First-principles data

the gas-phase reaction BCl2(iPr-amd) → BCl2 + iPr-amd, iPr-amd: N,N'-diisopropylacetamidinato
functional: PBE0-D3(BJ)
closest B···N distance to the leaving ligand in the undissociated reactant: 1.570 Å
max. B-N bond length, leaving ligand in reactant: 1.573 Å
overall Wiberg-Mayer bond order between the leaving ligand and the rest of the complex: 1.53
sum of Bader atomic charges over the leaving ligand in the reactant: -0.67 e
electronic bond dissociation energy without fragment relaxation: 658 kJ mol⁻¹

freestanding (101)-oriented tetragonal ZrO₂ (P42/nmc) thin film with a thickness of 6 cation layers, indexed to lattice parameters 3.6, 3.6 and 5.2 Å, clean slab, each 45 Å² surface cell containing 1 O vacancy and 1 Sr on outermost-layer Zr sites
functional: LDA on r²SCAN+rVV10 geometries
remark: not checked against measurements
solution energy relative to rock-salt SrO and monoclinic ZrO₂: -1.770 eV per Sr
change in E_vac(dopant side) − E_vac(far side) due to doping: -0.78 eV

amorphous InGaZnO₄ generated with a cooling rate of 270 K/ps, O atom (bonded to 1 In and 2 Ga at 1.81 to 2.27 Å), pristine, quenched model 3
functional: HSE06 on r²SCAN geometries
remark: such values missed their lab check; a learned potential made the glass
oxygen-17 quadrupolar coupling C_Q: 4.86 MHz

Ru (P63/mmc), free-standing 0.27 nm thick (11-20) film, 2 atomic layers
functional: PBEsol on rescaled r²SCAN geometries
remark: functionals differ widely on its moments
DOS at EF: 1.92 states/(eV atom)

Ge-substituted ZrO₂ with the tetragonal P42/nmc structure and an Ge cation fraction of 6.25%, in-plane lattice fixed to the polar phase's (001) plane at -2% biaxial strain, most stable orientation of this phase, one Zr₃₀Ge₂O₆₄ special quasirandom structure
functional: r²SCAN
remark: the same calculation in r2SCAN+rVV10 missed its lab check
average clamped static dielectric constant: 37.4
clamped out-of-plane static dielectric constant with the c axis lying in the film plane: 49.8
minimum principal static dielectric constant (clamped, constant strain): 19.2
intermediate principal static dielectric constant (strain-clamped): 43.2
maximum principal static dielectric constant, strain-clamped: 49.9

gas-phase reaction between MoO₂Cl₂ and NH₃ yielding the addition product MoO(NH₂)(OH)Cl₂
functional: ωB97X-D3(BJ)
ΔrS(298 K, 1 bar): -142.2 J/(mol K)
ZPE correction to ΔH_rxn: 6.5 kJ mol⁻¹

TiN (100), bare, reaction Mo(NMe2)4 → C8H23MoN4* + H* (by C-H scission, on the surface's metal atoms; Mo(NMe2)4 = tetrakis(dimethylamido)molybdenum) at a full inhibitor layer of butanethiol (bound by BuSH → C4H9S* + ½ H2; 5.6 per nm²), less one molecule per cell,, supercell area of 1.78 nm²
functional: optB88-vdW//r²SCAN+rVV10
remark: not checked against measurements; from a constrained structure, not a true saddle; its electronic state is in doubt; the inhibitors move aside, over an unknown barrier; the reference layer relaxed to a lower form
activation barrier relative to the adsorbed state: 4.08 eV

BN (F-43m), C on B's site
functional: r²SCAN
dNN(C–N) at q = 0: 1.46 Å
C off-site displacement, q = 0: 0.31 Å
dNN(C–N) at q = -1: 1.48 Å
C off-site displacement, q = -1: 0.66 Å

one Sn atom on free-standing monolayer h-BN with a 21.8° tilt boundary of pentagons and heptagons, with N-N bonds, where it lands from above
functional: r²SCAN+rVV10
remark: this method missed its lab check
height above the mid-plane of the sheet: 2.12 Å

gas-phase reaction Bi(OMe)3 → BiH(OMe)2 + HCHO
functional: PBE0-D3(BJ)
remark: not checked against measurements
enthalpy of activation, ΔH‡, at T = 298 K for one step: 161.8 kJ mol⁻¹
one-step activation entropy at 298 K and 1 bar: 9 J/(mol K)

bare RuAl(110), surface Al atom (bonded to 6 Ru and 3 Al, and to O of the adsorbate; 0.1 Å above the adsorbate-free surface's top heavy atom) beside reacted MoOCl4 (split into Cl3MoO (on Al and Ru) and Cl (on Al and Ru)), coverage 1.00 per nm²
functional: RPBE ΔSCF on r²SCAN+rVV10 geometries
remark: its lab check passed, but had no case like this; other products may be lower
Al 2p3/2 BE shift from the substrate signal: 0.55 eV

surface reaction SiCl₂N(C(CH₃)(NCH(CH₃)₂))(CH(CH₃)₂)(ads) → iPr-amd(ads) + SiCl₂(ads) on the Co/Si termination of CoSi₂(110), iPr-amd: N,N'-diisopropylacetamidinate
functional: rev-vdW-DF2
remark: this method missed its lab check
forward barrier Ea,fwd, referenced to the adsorbed reactant: 0.35 eV